formula & symmetry & case & functional & sodium binding energy (weakest-bound atom) [eV] & Na extraction potential at the weakest-binding occupied site [V] & effective volume of the most weakly bound Na atom [Å³] & M_tot(cell with one Na atom removed) − M_tot(pristine cell) [Bohr magnetons] & potential at which sodium deinsertion begins [V] \\
\hline
Na3Zn2SbO6 & C2/m, No. 12 & element: Na & r²SCAN & 3.91 & 3.91 & -0.3 & 1 & 3.91 \\